DFT results

- MoSi2-type Ti$_{2}$Pd (I4/mmm): LDA near-Fermi-level density of states (DOS, window half-width ≈ 0.4 eV) 0.751 states/eV per atom
- Bi$_{2}$Sb$_{4}$Se$_{3}$Te$_{6}$ (P3m1), substitutional lead on the bismuth site (next to 6 Te), sublattice concentration 1/6: PET-OMat-S+D3(BJ) (machine-learned potential) energy of substitution -0.07 eV
- Ga2SeS (Pmn21), Bi substituting for Se (site 1 of 2), 1 in 8: r2SCAN+D3(BJ) unit cell dimension a 3.647 Å, unit-cell parameter b 16.23 Å, c-axis lattice parameter 6.405 Å, average nearest-neighbor distance at the 3-coordinate dopant site 2.720 Å, relative change in volume per atom 2.482 %
- Sr4Mg3, (110) film, about 9 Å thick, with Ca for the outermost Mg: GGA-PBEsol mean nearest-neighbour distance 3.438 Å, thickness excluding van der Waals radii 6.283 Å, nearest-neighbour distance from a substitution site to the rest of the slab 3.334 Å
- Y6AsN2S2 (C2/m): LDA (remark: doubtful: it includes the strain energy of another functional's geometry) formation enthalpy -1.86 eV per atom
- SrMn$_{2}$F$_{6}$ (strontium manganese fluoride) (C2/m), (010)-oriented surface, d$_{slab}$ = 4.1 Å: HSEsol (remark: not the ground state) ionization energy 6.74 eV
- wurtzite-derived Mg$_{2}$SbN$_{3}$ (Cmc2$_{1}$), (110)-oriented surface, d$_{slab}$ = 5.1 Å: HSE06 ionization energy 5.83 eV
- Zn$_{3}$SSe$_{2}$ (Cm), neutral sulfur-on-selenium antisite (site 3 of 4), 36-site supercell, all Δμ = 0 relative to the elemental phases: N12 (remark: doubtful: it includes the strain energy of another functional's geometry) formation energy E$_{f}$ -0.11 eV
- HgCdSTe (R3m), neutral vacancy on the tellurium sublattice, 28-atom host supercell: B3LYP theoretical largest gap near E$_{F}$ 2.033 eV, theoretical gap between the highest occupied and lowest unoccupied levels 2.033 eV
- Hf-Ni-Ga-Bi compound Hf$_{2}$Ni$_{2}$GaBi (I$\bar{4}$2d): r²SCAN harmonic mean of the directional hole effective masses 0.492 m0
- D019 Mn$_{3}$Sn: r²SCAN unit cell dimension a 5.765 Å, c-axis lattice parameter 4.602 Å [lab value: a = 5.674, c = 4.537 Å (Ni3Sn (D0_19) type, Sn-saturated at 475-635 C, X-ray diffraction)]
- L12 Ni$_{3}$Ge, (311)-oriented surface, d$_{slab}$ = 4.3 Å: HSE06 near-Fermi-level density of states (DOS, window half-width ≈ 0.2 eV) 0.407 states/eV per atom
- zircon-type ScAsO4 (I41/amd): GGA-PBEsol harmonic mean of the directional hole effective masses 2.362 m0, VRH shear modulus G 71.74 GPa, Young's modulus E in the Hill approximation 186.6 GPa, single-crystal elastic constant C11 252.9 GPa, single-crystal elastic constant C12 60.78 GPa, single-crystal elastic constant C13 114.6 GPa
- Ru-Rh compound RuRh$_{2}$ (I4/mmm), (001)-oriented surface, d$_{slab}$ = 5.7 Å: HSE06 theoretical band gap 0.00 eV
- Co-Pt-Ni-Al compound Co$_{2}$PtNi$_{2}$Al$_{5}$ (P4/mmm), (101)-oriented surface, d$_{slab}$ = 11.1 Å: GGA-PBEsol near-Fermi-level density of states (DOS, window half-width ≈ 0.2 eV) 0.588 states/eV per atom, spin polarisation near the Fermi level -7.60 %, largest single-site spin moment (m$_{max}$) 1.043 μ_B
- CsCl2 (I4/mmm), (110) surface, 10.0 Å film: r2SCAN+SOC surface formation energy 0.10 J m-2